crystal, symmetry, case, method, result
C3Nb2Ta, Cm, -, GGA-PBE, average DOS within approximately ±0.2 eV of the Fermi level 0.817 states/eV per atom
Cu3SbSe4, I-42m, "+3% biaxial strain in the (001) plane, other dimensions held", GGA-PBE, average DOS within approximately ±0.2 eV of the Fermi level 0.522 states/eV per atom; strain energy 15.77 meV per atom; mean in-plane stress (negative in compression) 3.140 GPa
Cr3Fe3Sn2, P-6m2, +1% uniaxial strain along [0001], GGA-PBE, average DOS within approximately ±0.2 eV of the Fermi level 0.690 states/eV per atom; spin polarisation of the electronic states near the Fermi level 21.01 %; largest single-site spin moment (m_max) 2.235 Bohr magnetons; strain energy 1.003 meV per atom; σ_uniaxial (tensile > 0) 2.365 GPa
CoNiAl, Cm, "+2% biaxial strain in the (001) plane, other dimensions held", GGA-PBE, average DOS within approximately ±0.2 eV of the Fermi level 0.925 states/eV per atom; spin polarisation of the electronic states near the Fermi level -40.51 %; largest single-site spin moment (m_max) 0.777 Bohr magnetons; strain energy 9.963 meV per atom; mean in-plane stress (negative in compression) 6.808 GPa
Ti3W, R-3m, -, r²SCAN, average DOS within approximately ±0.2 eV of the Fermi level 1.703 states/eV per atom; average Fermi velocity 2.783 10⁵ m/s
Al2CuMn, P4/mmm, -, GGA-PBEsol, average DOS within approximately ±0.2 eV of the Fermi level 0.410 states/eV per atom; average Fermi velocity 4.389 10⁵ m/s; spin polarisation of the electronic states near the Fermi level -4.56 %; largest single-site spin moment (m_max) 2.205 Bohr magnetons
Ag3Ga4, Amm2, -, GGA-PBE, average DOS within approximately ±0.2 eV of the Fermi level 0.333 states/eV per atom
C5Ta3Zr2, I4/mmm, -, GGA-PBEsol, average DOS within approximately ±0.2 eV of the Fermi level 0.302 states/eV per atom
Si2TaTi, Cmmm, -, r²SCAN, average DOS within approximately ±0.2 eV of the Fermi level 0.471 states/eV per atom
Ir5Ni2Pt, Pm, at 6 GPa, rVV10, average DOS within approximately ±0.2 eV of the Fermi level 1.326 states/eV per atom
CrF6FeNa2, C2/m, -, r²SCAN, average DOS within approximately ±0.2 eV of the Fermi level 0.322 states/eV per atom; spin polarisation of the electronic states near the Fermi level -18.29 %; largest single-site spin moment (m_max) 3.416 Bohr magnetons
rock-salt HfN, -, -, r²SCAN, average DOS within approximately ±0.2 eV of the Fermi level 0.298 states/eV per atom
Sr2HfNbO6, P4/mmm, -, GGA-PBEsol, average DOS within approximately ±0.2 eV of the Fermi level 0.214 states/eV per atom
WAg, Pm-3m, at 2 GPa, rev-vdW-DF2, average DOS within approximately ±0.2 eV of the Fermi level 1.246 states/eV per atom; average Fermi velocity 3.841 10⁵ m/s
AlC2MgNi6, P4/mmm, at 15 GPa, AM05, average DOS within approximately ±0.2 eV of the Fermi level 0.493 states/eV per atom
C2Cr3Mn3Zn2, P-4m2, -, r2SCAN+rVV10, average DOS within approximately ±0.2 eV of the Fermi level 0.488 states/eV per atom; spin polarisation of the electronic states near the Fermi level 16.05 %; largest single-site spin moment (m_max) 2.708 Bohr magnetons